{"compound": "amorphous HfO2 with 6.7 OH/nm²", "system": "reaction [CH3S]* + Hf(NMe2)4 → NMe2* + [CH3S]Hf(NMe2)3 (Hf(NMe2)4 = tetrakis(dimethylamido)hafnium) at a full inhibitor layer of methanethiol (bound by MeSH + OH* → CH3S* + H2O; 3.3 per nm²), 1.19 nm² cell", "method": "HSE06-D3(BJ)//r²SCAN+rVV10", "remark": "not checked against measurements; from a constrained structure, not a true saddle; one patch of a glass that a learned potential made; the products lie above the transition state", "energy of the transition state with respect to the separated reactants [eV]": -0.54}
{"compound": "polar orthorhombic (Pca21) ZrO2 with K on 6.25% of the cation sites and compensating vacancies on 4.69% of the O sites", "system": "stress-free, one quasi-random Zr30K2O61 cell", "method": "r²SCAN+rVV10", "remark": "a more distorted form of the stress-free polar phase is lower", "V per cation [Å³]": 34.29, "average polar anion displacement relative to the fluorite structure [angstrom]": 0.303}
{"compound": "amorphous indium gallium zinc oxide with an atomic ratio of In:Ga:Zn = 2:1:2", "system": "O atom (bonded to 3 In; 3.25 Å from the defect) at an O vacancy holding one H (charge -1; as H on metal; the missing O was bonded to 3 In and 1 Ga; nearest metals Ga at 1.6 Å, In at 2.2 Å, In at 2.4 Å, In at 2.5 Å and Ga at 3.4 Å)", "method": "r²SCAN", "remark": "such values missed their lab check; a learned potential made the glass; the structure isn't a minimum in HSE06; it may ionize in a larger cell; metals trap two of the electrons, and in HSE06 such forms are almost never as stable as charge +1", "¹⁷O quadrupole coupling C_Q (eQV_zz/h) [MHz]": 5.37, "asymmetry parameter η of the electric field gradient tensor": 0.56}
{"compound": "gaseous MoBr", "system": "name: molybdenum monobromide", "method": "ωB97X-D3(BJ)", "ZPE correction [eV]": 0.017, "harmonic vibrational frequency [cm-1]": 276}
{"compound": "NiSi", "space_group": "Pnma", "system": "free-standing 0.77 nm thick (100) film, 12 atomic layers, both faces Si-terminated and cut 0.87 Å above the next Ni layer, with 5.4 O atoms/nm² adsorbed in an ordered layer on the top face, 300 K, current along [001]", "method": "RPBE on rescaled r²SCAN geometries", "remark": "not checked against measurements", "Sharvin conductance per width G_Sh/W at a Fermi-level offset of -0.2 eV [G₀/nm]": 3.00, "Sharvin conductance per width G_Sh/W at a Fermi-level offset of -0.1 eV [G₀/nm]": 3.55, "Sharvin conductance per width G_Sh/W at a Fermi-level offset of +0.1 eV [G₀/nm]": 3.08, "Sharvin conductance per width G_Sh/W at a Fermi-level offset of +0.2 eV [G₀/nm]": 3.14}
{"compound": "Si-O• defect near the SiO2/Si(001) interface in interface model 2", "system": "3.8 Å into the amorphous SiO2 from interface 2", "method": "HSE", "remark": "one site in one model; one charge is only metastable; its depth differs with its charge; this method missed its lab check; includes rebonding", "optical (vertical) transition level ε_opt(0→-1) above the valence band edge of Si [eV]": 0.93, "reorganization energy in the final charge state, q = 0 → -1 [eV]": 1.32, "mass-weighted distortion ΔQ (0/-1) [amu^½ Å]": 8.8}
{"compound": "a random zinc-blende GaAs0.5Sb0.5 alloy", "method": "r²SCAN", "mean Bader charge per Ga atom [e]": 0.57, "mean Bader charge per Sb atom [e]": -0.40, "mean Bader charge per As atom [e]": -0.74}
{"compound": "amorphous In-Zn oxide (In:Zn = 2:1)", "system": "O atom (bonded to 4 In; to 3 In without the defect; 3.81 Å from the defect) at an O vacancy (charge +2; the missing O was bonded to 4 In; nearest metals In at 2.0 Å, In at 2.1 Å, In at 2.3 Å, In at 2.6 Å and In at 3.4 Å)", "method": "r²SCAN", "remark": "such values missed their lab check; a learned potential made the glass", "¹⁷O quadrupole coupling C_Q (eQV_zz/h) [MHz]": 1.39, "asymmetry parameter η of the electric field gradient tensor": 0.60}
{"compound": "reaction W((CH3)3CN)2(N(CH3)2)2(g) + H2(g) → W(s) + 2 CH3C(CH2)CH3(g) + 2 CH3NCH2(g) + 2 NH3(g)", "method": "optB88-vdW//rev-vdW-DF2", "remark": "this method missed its lab check, putting depositions too far uphill", "ΔE_elec of reaction [eV]": 2.95, "Δ_rG at 200 °C, p_i = 1 bar for every gas [eV]": -0.39, "Δ_rG at 300 °C, p_i = 1 bar for every gas [eV]": -1.05, "Δ_rG at 400 °C, p_i = 1 bar for every gas [eV]": -1.70}
{"compound": "polar orthorhombic (Pca21) HfO2 with In on 18.8% of the cation sites and compensating vacancies on 4.69% of the O sites", "system": "stress-free, one quasi-random Hf26In6O61 cell, single domain, axis 1 the long one and 3 along the polarization as counted from fluorite", "method": "HSE", "remark": "not checked against measurements; the polar phase is strongly distorted", "stress-form piezoelectric constant (e31) [C/m2]": -0.68, "stress-form piezoelectric constant (e32) [C/m2]": -0.54, "stress-form piezoelectric constant (e15) [C/m2]": 0.06, "stress-form piezoelectric constant (e24) [C/m2]": 0.82}
{"compound": "LaPt", "space_group": "Cmcm, #63", "system": "(111) top surface, current in that plane and perpendicular to [1-10], single crystal with fully diffuse surfaces", "method": "r²SCAN + a Boltzmann size-effect model", "remark": "not checked against measurements; its bulk resistivity comes from a calculation that missed its lab check", "resistivity of a 5 nm wide square wire at 295 K [μΩ-cm]": 36.8, "resistivity of a 10 nm wide square wire at 295 K [μΩ-cm]": 26.3, "resistivity of a 20 nm wide square wire at 295 K [μΩ-cm]": 21.2}
{"compound": "single H substituting for one O in amorphous In–Ga oxide of composition In:Ga = 2:1", "system": "mean over sites, Fermi level at the conduction band minimum, against ½O2 and ½H2", "method": "DD-PBE0", "remark": "a learned potential made the glass; not checked against measurements; some of its traps are shallow in r2SCAN, and may ionise in a larger cell", "E_form, charge state -1 [eV]": 4.77}
{"compound": "α-quartz SiO2", "space_group": "P3221", "system": "C on Si's site next to F on O's site, charge +1, C1 symmetry, local vibrational mode: the highest of 4", "method": "r²SCAN", "remark": "its lab check passed, but had no case like this", "harmonic vibrational frequency [cm-1]": 1533, "harmonic wavenumber ν̃ with the defect's carbon-12 atom replaced by carbon-13 [cm-1]": 1493, "harmonic frequency ω with an O atom 1.27 Å away from the defect's C labeled as ¹⁸O instead of ¹⁶O [cm-1]": 1518}
{"compound": "amorphous GaZnO_x (Ga/Zn = 1/5)", "system": "Zn atom (bonded to 4 O; 3.98 Å from the defect) at an O vacancy holding one H (charge +1; as H on metal; the missing O was bonded to 4 Zn; nearest metals Zn at 1.7 Å, Zn at 2.1 Å, Zn at 2.7 Å, Zn at 2.7 Å and Ga at 3.2 Å)", "method": "r²SCAN", "remark": "not checked against measurements; a learned potential made the glass; without the cell's charged background, about 0.2 eV higher per unit of positive charge; with the core hole its sign may differ", "Zn 1s binding energy shift without final-state effects, relative to the Zn average in the defect-free film [eV]": 0.10, "initial-state zinc 1s core-electron binding energy minus that of the same atom without the defect [eV]": -0.11}
{"compound": "wurtzite aluminium nitride", "space_group": "P63mc, #186", "system": "Se-on-N substitution (Se(N)), charge -1, no free-carrier scattering, 1e20 defects/cm³, averaged over directions", "method": "r²SCAN + T-matrix and Boltzmann transport", "remark": "this method missed its lab check on dopants that give free carriers", "phonon thermal conductivity at room temperature with the defect's mass mismatch but unchanged force constants [W/(m K)]": 161}
{"compound": "scission of surface-bound SiHCH3 into surface-bound CH3 and SiH on Ru(0001)", "method": "harmonic transition-state theory on optB88-vdW//rev-vdW-DF2", "remark": "the same calculation in rev-vdW-DF2 missed its lab check on barriers; the barrier may be far too high, as the path may not begin at the reactant's lowest pose", "base-10 logarithm of the per-site reverse rate constant in s⁻¹ at 300 °C and unit coverages": 7.1}
{"compound": "the intermediate in the aqueous cleavage of the Si-C bond of SiF-CH2 at a corner of the cage Si4(CH2)6, whose other corners bear H (a cluster model of SiC) by HF2⁻", "system": "3 further explicit waters, etchant at 1 mol/L, associative path; at this point: adduct", "method": "ωB97M-V/SMD//B3LYP-D4", "Si-C Wiberg bond order (bond to the leaving group)": 0.69, "IAO charge on the central Si atom [e]": 1.61, "IAO atomic charge on the departing C atom [e]": -1.10}
{"compound": "underdense amorphous InGaZnO4 of density 4.75 g/cm³", "system": "In atom (bonded to 5 O at 2.06 to 2.26 Å), defect-free, quenched sample 6", "method": "r²SCAN with semicore states", "remark": "such values missed their lab check, which had only other elements; a learned potential made the glass", "¹¹⁵In nuclear quadrupole coupling constant (C_Q) [MHz]": 362}
{"compound": "SiBr3I adsorbate on the Si termination of TiSi(210) (axis convention b < c < a)", "method": "rev-vdW-DF2", "remark": "some starts fell apart, so it may be short-lived", "ΔZPE_ads [eV]": 0.01, "total net Bader charge summed over the adsorbate atoms [e]": -0.17, "ΔΦ upon adsorption (1 adsorbate per 0.97 nm²) [eV]": -0.22, "top harmonic vibrational frequency of the adsorbed species [cm-1]": 452}
{"compound": "dissociation of gas-phase RuF2Cl2⁺ into RuFCl2⁺ and F", "method": "ωB97M-V//ωB97X-D3(BJ)", "remark": "not checked against measurements; a ground state's spin is unsure", "dissociation energy at 0 K [eV]": 2.78}
{"compound": "amorphous indium gallium zinc oxide with an atomic ratio of In:Ga:Zn = 1:4:1", "system": "O atom (neighbours Ga at 1.86 Å (which has 4 O), Zn at 2.05 Å (4 O), Zn at 2.10 Å (5 O), Ga at 2.14 Å (5 O); 5.52 Å from the defect) at an O vacancy holding one H (charge 0; as H on metal; the missing O was bonded to 2 Ga; nearest metals Ga at 1.8 Å, Ga at 2.5 Å, Zn at 2.7 Å, Ga at 2.8 Å and Zn at 3.0 Å)", "method": "HSE06 on r²SCAN geometries", "remark": "not checked against measurements; a learned potential made the glass; this form is never the stable one in HSE06", "¹⁷O isotropic hfcc [MHz]": -62.9, "¹⁷O HFC tensor principal value of least magnitude [MHz]": -48.4, "intermediate-magnitude principal component of the oxygen-17 hyperfine interaction [MHz]": -48.6, "principal value of A(¹⁷O) with the largest magnitude [MHz]": -91.6}
{"compound": "Si2H6 on Si0.5Ge0.5(100)-(2×1):Cl, one Cl on every dimer atom", "system": "coverage 0.82 per nm², reacted: split into SiH3Cl (with Cl from the surface, unbound) and SiH3 (on Ge), 1 Si-Si bond opened", "method": "ωB97M-V//r²SCAN+rVV10", "remark": "not checked against measurements; one random arrangement of the alloy; other products may be lower", "adsorption energy of the reacted state relative to the gas-phase molecule (negative if exothermic) [eV]": -1.08}
{"compound": "the reaction Ti(C6H6)(NH3)* → Ti(C6H6)* + NH3* on N/Ti-terminated TiN(100)", "method": "rev-vdW-DF2", "remark": "the saddle has no imaginary mode on a rigid slab", "titanium-nitrogen distance in the activated complex (bond being broken) [angstrom]": 3.12, "net charge on the adsorbate at the saddle point (Bader partitioning) [e]": 0.30, "zero-point energy correction to the forward activation energy [eV]": 0.01}
{"compound": "gas-phase reaction SiCl3OC(CH3)(CHC(CH3)(O)) → CH3C(O)CHCCH2 + SiCl3OH", "method": "transition-state theory on ωB97M-V//PBE0-D3(BJ) with Lindemann falloff", "remark": "this method missed its lab check on main-group rates", "log10 of the first-order rate constant in s⁻¹ at 300 °C under 100 Pa of N2": -13.3}
{"compound": "gas-phase dissociative ionization e⁻ + AlH2Me → AlHMe + H⁺ + 2 e⁻", "method": "ωB97M-V//ωB97X-D3(BJ)", "remark": "not checked against measurements", "thermodynamic threshold (T = 0 K) [eV]": 17.12}
{"compound": "bond-breaking step CO2* → CO* + O* on carbon-precovered molybdenum (110), 5.3 C nm⁻²", "system": "1.12 nm² cell", "method": "harmonic transition-state theory on RPBE//rev-vdW-DF2", "remark": "the surface itself rearranges; the layer has a lower arrangement that the search missed", "log10 of the forward rate coefficient in s⁻¹ at 200 °C": 7.6, "log10 of the forward rate coefficient in s⁻¹ at 300 °C": 8.6, "log10 of the forward rate coefficient in s⁻¹ at 400 °C": 9.4}
{"compound": "antipolar o-Hf0.5Zr0.5O2 (Pbca) with 3.12% Ca cation substitution compensated by 1.56% vacancies on the O sublattice", "system": "clamped to the polar phase's (111) plane at +3% biaxial strain, in its own lowest orientation, one quasi-random Zr16Hf15CaO63 cell", "method": "r²SCAN", "remark": "not checked against measurements", "energy referenced to the polar Pca21 film [meV per formula unit]": 6.4}
{"compound": "F atom transfer from adsorbed SiFI2 to the Si-terminated NiSi2(111) surface, leaving SiI2*", "method": "RPBE//rev-vdW-DF2", "remark": "a reactant or product has no intact minimum", "reaction barrier measured from the adsorbed reactant [eV]": 1.10}
{"compound": "sapphire (aluminium oxide)", "system": "Se-on-O substitution (Se(O)), net spin 0 μB at charge +4 and 1 μB at charge +3", "method": "DD-r²SCAN", "remark": "it has rearranged away from the named sites; one charge is never the lowest (negative U); an unsure charge correction", "total mass-weighted distortion ΔQ (+4/+3) [amu^½ Å]": 3.13, "max. atomic displacement, +4/+3 [angstrom]": 0.30}
{"compound": "Al2Ti in amorphous form", "system": "melt-quenched", "method": "GGA-PBEsol", "remark": "a learned potential made the glass", "typical d_NN(Ti–Ti) [angstrom]": 2.85, "typical Ti-to-nearest-Al distance [angstrom]": 2.66, "typical d_NN(Al–Al) [angstrom]": 2.61}
{"compound": "reaction O2* → 2 O* on Ru/Si-terminated CsCl-type RuSi(110)", "method": "optB88-vdW//rev-vdW-DF2", "remark": "the same calculation in rev-vdW-DF2 missed its lab check; it probably has a faster way to split; no saddle was found on the path", "E_max(proposed path) − E(adsorbed reactant) [eV]": 0.00, "maximum energy along the proposed reaction path, relative to the gas-phase reactant [eV]": -1.65}
{"compound": "hafnon (hafnium(IV) silicate)", "system": "N-N pair (N(O)–N(O)), charge 0, atom: N with 1 N at 1.53 Å, 1 Si at 1.73 Å and 2 Hf at 2.23 to 2.24 Å, part of the defect", "method": "HSE06 ΔSCF on r²SCAN geometries", "remark": "such values missed their lab check", "N 1s core-level shift with respect to N_O in the -1 charge state [eV]": 2.93}